First-principles data

polar orthorhombic (Pca21) Hf0.5Zr0.5O2 with Yb on 12.5% of the cation sites and compensating vacancies on 3.12% of the O sites (stress-free, one quasi-random Hf14Zr14Yb4O62 cell, single domain, axis 1 the long one and 3 along the polarization as counted from fluorite) was studied in PBEsol (remark: not checked against measurements; functionals disagree widely), where its piezoelectric charge coefficient (d33) equals -1.1 pm/V and its effective piezoelectric coefficient d33,f of a clamped film along c equals -1.37 pm/V. P-toluidine adsorbed on non-crystalline SiO<sub>2</sub> with 4.1 surface OH groups per square nanometer (cell footprint 1.45 nm²) was studied in r2SCAN+rVV10 (remark: not checked against measurements; one patch of a glass that a learned potential made; the slab has a lower form), where its molecular adsorption energy (negative if bound) equals -1.15 eV. Germanium replacing gallium in zinc blende GaAs (F-43m) (q = +1, n<sub>def</sub> = 1 × 10²⁰ cm⁻³, no scattering by free carriers) was studied in r2SCAN + T-matrix and Boltzmann transport (remark: this method missed its lab check on dopants that give free carriers; the defect's scattering is probably a little low), where its LTC at room temperature with the defect modelled solely by changes in interatomic force constants equals 40.0 W/(m K). Within LC-ωPBE-D3(BJ)/SMD//B3LYP-D4, the aqueous-phase H<sub>2</sub>O<sub>2</sub> oxidation of the Si-Si bond in a SiH<sub>2</sub>(OH)-Si(SiH<sub>3</sub>)(GeH<sub>3</sub>)<sub>2</sub> cluster representing SiGe (3 more waters included explicitly, 1 mol dm⁻³ etchant, oxidation proceeds stepwise) (remark: this method missed its lab check; in ωB97M-V/SMD it lies below a neighboring minimum, so is no barrier from that side) is found to have a first transition-state Gibbs energy referenced to infinitely separated reactants (silicon–oxygen bond formation and 2 hydrogen transfers, 25 °C) of 75.1 kJ/mol and a free energy of the second transition state (2 hydrogen transfers) with respect to the isolated reactants at 25 °C of 74.2 kJ/mol. Within scalar-relativistic PBE0, an isolated V⁰–V⁰ atom pair (most stable electronic state found, E = 0 for the dissociated atoms) (remark: not checked against measurements) is found to have an interatomic potential at 0.5 Å of 998.3 eV, an interatomic potential at 0.6 Å of 525.6 eV, an interatomic potential at 0.7 Å of 279.8 eV, an interatomic potential at 0.8 Å of 155.3 eV, an interatomic potential at 0.9 Å of 88.38 eV and an interatomic potential at 1 Å of 50.80 eV. The band of the symmetric Si-C stretch of CH3 bonded to Si (mixed with the symmetric Si-O stretch of O bonded to two Si; rock of CH3 bonded to Si; one mode per cell) at the reacting site after the step O-H* + SiMe3(NMe2) → O-SiMe3* + HNMe2 on silicon (100)-(2×1) surface with one OH group and one hydrogen atom per dimer and the groups lined up on one side of the row (cell covering 1.2 square nanometres) was studied in r2SCAN+rVV10 (remark: the product may have lower forms), where its mean bond distance of the stretching bonds equals 1.860 angstrom, its Cartesian harmonic force constant k coupling the two atoms along their bond equals 15.3 eV/Å² and its relative contribution of the named vibration to the band equals 47 %. the gas-phase dissociative ionization e⁻ + In(C5Me5)Me → InMe + C5Me5⁺ + 2 e⁻ was studied in r2SCAN-D4//ωB97X-D3(BJ) (remark: not checked against measurements), where its E<sub>th</sub> (thermochemical, 0 K) equals 7.61 eV. the isolated neutral Fe–Cs diatomic system (most stable electronic state found, E = 0 for the dissociated atoms) was studied in scalar-relativistic ωB97M-V (remark: not checked against measurements), where its interatomic potential at 1.3 Å equals 42.48 eV, its interatomic potential at 1.4 Å equals 27.72 eV, its interatomic potential at 1.5 Å equals 18.18 eV, its interatomic potential at 1.6 Å equals 12.00 eV, its interatomic potential at 1.8 Å equals 5.539 eV and its interatomic potential at 2 Å equals 2.472 eV. the exchange reaction SiCl(CH<sub>3</sub>)<sub>3</sub>(g) + BH<sub>3</sub>(g) → SiHCl(CH<sub>3</sub>)<sub>2</sub>(g) + BH<sub>2</sub>CH<sub>3</sub>(g) was studied in ωB97X-D3(BJ), where its r(Si–H) for the bond formed in the first product equals 1.48 angstrom, its Mayer bond order of the new Si-H bond in the first product equals 0.95, its Hirshfeld charge of Si in the first product equals 0.37 e, its d(B–C) of the new bond in the second product equals 1.56 angstrom, its Mayer's bond order for the new boron-carbon bond in the second-listed product equals 1.16 and its Hirshfeld partial charge q(B) in the second product equals 0.18 e. Within rev-vdW-DF2, the reaction CH2CH2OH* → CH2CHOH* + H* on Rh(111) (remark: not checked against measurements) is found to have a reaction energy with each species adsorbed separately of -0.30 eV. polar orthorhombic (Pca21) ZrO<sub>2</sub> with Ba on 6.25% of the cation sites and W on 6.25% of the cation sites (fully relaxed Zr<sub>28</sub>Ba<sub>2</sub>W<sub>2</sub>O<sub>64</sub> supercell, one special quasi-random structure) was studied in LDA (remark: not checked against measurements), where its average high-frequency dielectric constant ε<sub>∞</sub> equals 5.62. Al/Rh-terminated RhAl(110) with adsorbed CH<sub>3</sub>N(CH<sub>2</sub>)CH<sub>2</sub> was studied in RPBE//rev-vdW-DF2 (remark: the same calculation in rev-vdW-DF2 missed its lab check), where its formation energy referenced to gas-phase CH<sub>4</sub>, NH<sub>3</sub> and H<sub>2</sub> equals 4.13 eV. the gas-phase dissociative electron attachment e⁻ + 4-MeC6H4NH2 → C7H7 (SMILES Cc1cc[c]cc1) + NH2⁻ (parent molecule: 4-methylaniline) was studied in PBE0-D3(BJ)//ωB97X-D3(BJ) (remark: not checked against measurements), where its E<sub>th</sub> (thermochemical, 0 K) equals 3.88 eV. Within a collision-limit estimate on PBE0-D3(BJ), the gas-phase reaction PCl2(OiPr) → PCl2 + OiPr (remark: not checked against measurements) is found to have a log10 of an upper bound on the high-pressure rate constant in s⁻¹ at 200 °C of -19.0, a log10 of an upper bound on the high-pressure rate constant in s⁻¹ at 300 °C of -12.2 and a log10 of an upper bound on the high-pressure rate constant in s⁻¹ at 400 °C of -7.4. Within RPBE on r2SCAN+rVV10 geometries, one cobalt atom on an unsupported, defect-free monolayer of 1T-PtS<sub>2</sub> (remark: the same calculation in r2SCAN+rVV10 missed its lab check) is found to have a binding energy at the most stable site, relative to the free atom (positive = bound) of 2.55 eV and an energy at the penetration transition state, referenced to the free atom of -0.04 eV. polar orthorhombic (Pca21) Hf0.5Zr0.5O2 with Gd on 6.25% of the cation sites and compensating vacancies on 1.56% of the O sites ((001) film at +2% biaxial strain, one quasi-random Hf15Zr15Gd2O63 cell) was studied in r2SCAN+rVV10 (remark: not checked against measurements), where its tr(ε^S)/3 (static, relative) equals 25.4, its static relative permittivity ε<sub>r</sub> along the film normal at constant strain equals 26.8, its average high-frequency dielectric constant ε<sub>∞</sub> equals 4.82, its ε<sub>a</sub> at fixed strain (static, long axis) equals 21.3, its static dielectric tensor component ε<sub>22</sub> at constant strain equals 28.1 and its ε<sub>cc</sub>(0) at fixed strain, c being the polar axis equals 26.8. the (0001) surface of β-Si<sub>3</sub>N<sub>4</sub> bearing 6.0 NH<sub>2</sub> and 6.0 NH per nm², after 2.0 NH<sub>2</sub> per nm² were replaced by Br (simulation cell with a 1.50 nm² cross-section parallel to the surface) was studied in RPBE//r2SCAN+rVV10, where its change in the vacuum level from the unmodified surface, with potentials aligned deep in the slab equals 0.92 eV. Within r2SCAN, one added water molecule (whole or as two hydroxyls) in amorphous Ga-Zn oxide (Ga:Zn = 1:5) (at a site beside a void where it rests at charge 0 as two hydroxyls, with O bonded to Zn at 1.94 Å, Zn at 2.01 Å, Zn at 2.36 Å, and O bonded to Zn at 2.12 Å, Zn at 2.13 Å, Zn at 2.14 Å) (remark: a learned potential made the glass; not checked against measurements, and a related check on crystals missed; one site in one model) is found to have an E(2 OH) − E(intact molecule) of -0.72 eV. The reaction O-H* + MoCp2H2 → O-MoH2(C5H5)* + CpH (MoCp2H2 = bis(cyclopentadienyl)dihydridomolybdenum) on amorphous Al2O3 with 7.2 OH per nm² (1.11 nm² cell) was studied in rev-vdW-DF2//r2SCAN+rVV10 (remark: r2SCAN+rVV10 missed its lab check on barriers; one patch of a glass that a learned potential made; the slab has a lower form), where its reaction barrier from the adsorbed state equals 1.64 eV and its transition-state energy relative to the separated reactants equals 0.64 eV. Within transition-state theory on optB88-vdW//r2SCAN+rVV10 (no better than guessing on published processes), the initial uptake of tricarbonyl(trimethylenemethane)ruthenium after the inhibitor trimethoxy(propyl)silane (100 Pa; a full layer wherever it stays) on clean Ru(0001) versus NH<sub>2</sub>/NH<sub>3</sub>-terminated AlN(0001) (3:1 ratio, all topmost Al atoms capped) (precursor partial pressure 10 Pa) (remark: r2SCAN+rVV10 missed its lab check on sticking probabilities; first steps on ideal surfaces, not a film's selectivity; this approach missed its lab check on selectivity; uptake on AlN may be too low; uptake on Ru(0001) may be too high) is found to have a log10(R_Ru(0001)/R_AlN) for uptake at 150 °C of 8.9, a log10(R_Ru(0001)/R_AlN) for uptake at 250 °C of 6.9 and a log10(R_Ru(0001)/R_AlN) for uptake at 350 °C of 5.6. the isolated neutral Ga–Sb diatomic system (lowest-energy electronic solution found) was studied in scalar-relativistic r2SCAN, where its E<sub>HOMO</sub> at R = 1.3 Å equals -6.76 eV, its E<sub>HOMO</sub> at R = 1.4 Å equals -6.52 eV, its E<sub>HOMO</sub> at R = 1.5 Å equals -6.30 eV, its E<sub>HOMO</sub> at R = 1.6 Å equals -6.11 eV, its E<sub>HOMO</sub> at R = 1.8 Å equals -5.75 eV and its E<sub>HOMO</sub> at R = 2 Å equals -5.45 eV. Pt on Mg's site in MgO (Fm-3m) (in its lowest form at each charge) was studied in HSE06 (remark: not checked against measurements), where its donor level (+/0) above E<sub>v</sub> equals 3.31 eV, its rate of change with pressure of E<sub>T</sub> − E<sub>V</sub> for the (+1/0) level equals 15 meV/GPa and its linear pressure coefficient of E<sub>CBM</sub> − ε(+1/0) equals 50 meV/GPa. Within HSE06, interstitial C near the interface of SiO<sub>2</sub> on the polar faces of 4H-SiC (6.1 Å into the 4H-SiC from interface 2, the C face, (000-1), of 4H-SiC against SiO2, bonded to 1 C + 2 Si at charge +2, bonded to 4 Si at charge -2) (remark: one site in one model; the defect moves or rebonds away from this site) is found to have a net spin polarization N↑ − N↓ in charge state -2 of 0.00 μB, a C–Si bond length, the shortest bond of the C atom, in charge state -2 of 1.801 angstrom and an IAO charge of the C atom, charge state -2 of -1.07 e. Within ωB97M-V/SMD//B3LYP-D4 with no outer waters, NbO(C<sub>4</sub>H<sub>4</sub>O<sub>6</sub>)(OH)<sub>2</sub>⁻ (aq) (distorted octahedral, singlet, ligand bound by 1 alcohol OH and 2 carboxyl O, protonated at alcohol O and coordinated alcohol O; ligand, in any protonation state: L-tartrate) is found to have a Wiberg bond order of the Nb–O(carboxyl) bond of 0.43, a Wiberg bond order from Nb to the ligand's alcohol OH of 0.16, a Wiberg bond index between niobium and the oxo oxygen of 1.83, a lowest Nb–OH WBI of 0.83 and a max Wiberg BO for Nb–hydroxo bonds of 0.85. An O atom (neighbours Ga at 1.88 Å (which has 4 O), Zn at 2.03 Å (4 O), Zn at 2.04 Å (4 O), Zn at 2.08 Å (3 O); 2.91 Å from the defect) at interstitial H (charge -1; as H on metal; nearest metals Zn at 1.7 Å, Zn at 1.7 Å, Zn at 2.9 Å, Ga at 3.0 Å and Zn at 3.3 Å) in amorphous indium gallium zinc oxide with an atomic ratio of In:Ga:Zn = 1:3:6 was studied in LAK on r2SCAN geometries (remark: such values missed their lab check; a learned potential made the glass; usually not the lowest form at this charge; includes a lasting rearrangement of the glass), where its C_Q (e²qQ/h) of ¹⁷O equals -2.16 MHz and its asymmetry η<sub>Q</sub> of the quadrupole coupling tensor equals 0.54. Within r2SCAN+SOC, LuNi<sub>2</sub>B<sub>2</sub>C (I4/mmm) (r2SCAN-optimized geometry) is found to have a (ρ₀λ)_a, constant mean free path of 9.69 ×10⁻¹⁶ Ω m², a product of bulk resistivity and electron mean free path for current along c, with constant mean free path of 10.5 ×10⁻¹⁶ Ω m² and a ρλ product (constant mean free path, from the direction-averaged conductivity) of 9.94 ×10⁻¹⁶ Ω m². The reaction HF(g) → F(surface) + 1/2 H2(g) on initially bare Si0.5Ge0.5(100), with buckled dimers (p(2×2)), after adsorbing 3.3 F per nm² (simulation cell with a 1.23 nm² cross-section parallel to the surface) was studied in r2SCAN+rVV10 (remark: this method missed its lab check on metals; one random arrangement of the alloy), where its integral reaction energy at this coverage, averaged from zero coverage equals -1.86 eV. A vacancy on the silicon sublattice in TaSi<sub>2</sub> (P6<sub>2</sub>22) was studied in RPBE + defect scattering theory (remark: not checked against measurements), where its Tr(Δρ<sub>0</sub>)/(3c) (c → 0) equals 43.6 μΩ cm per at.%. Within RPBE//rev-vdW-DF2, HF(ads) on F-precovered Mo(321) with an F areal density of 7.2 × 10^14 cm⁻² (1.11 nm² of surface per periodic cell) (remark: the same calculation in rev-vdW-DF2 missed its lab check on clean surfaces; an adsorbed state may be short-lived) is found to have a chemisorption or physisorption energy (negative if bound) of -0.08 eV and a ΔE<sub>ads</sub> relative to the clean surface (positive = weaker adsorption) of 0.19 eV. the aqueous oxidation of the Ge-Ge bond of GeH2(GeH3)-GeH3 (a cluster model of germanium) by HOCl (3 further explicit waters, etchant at 1 mol/L, one-step oxidation) was studied in r2SCAN-D4/SMD//B3LYP-D4 (remark: this method missed its lab check; B3LYP-D4 and ωB97M-V disagree, so the saddle may be misplaced; ωB97M-V's barriers for Ge and SiGe are far above those from measured etch rates), where its maximum Gibbs energy rise from the reactants or any minimum to a later transition state at 25 °C equals 90.0 kJ/mol and its log10(k<sub>Eyring</sub>/s⁻¹) per bond at 25 °C with 1 mol/L etchant equals -3.0. Within r2SCAN+rVV10, wurtzite-structure GaN containing 16.7 at.% calcium and 16.7 at.% titanium relative to total cations (fully relaxed Ga<sub>32</sub>Ca<sub>8</sub>Ti<sub>8</sub>N<sub>48</sub> supercell, one special quasi-random structure) is found to have a density ρ of 5.048 g/cc, an effective polar optical phonon frequency in the plane normal to c of 506 cm⁻¹ and an effective polar phonon frequency (∥ c) of 450 cm⁻¹. layered hexagonal ZnO alloyed with Cd (33.3% of the cation sublattice), flat layers imposed (fully relaxed Zn<sub>32</sub>Cd<sub>16</sub>O<sub>48</sub> supercell, one special quasi-random structure) was studied in PBEsol (remark: not checked against measurements), where its a equals 3.544 angstrom and its lattice constant c equals 4.611 angstrom.